Calculated properties

compound  symmetry  theory  remark  ω_max(Γ) [cm⁻¹]
OsGa  Pm-3m  DFT-r2SCAN  without LO-TO splitting  208
AuAg2In  I4/mmm  PET-OMAD-S (machine-learned potential)  without LO-TO splitting  153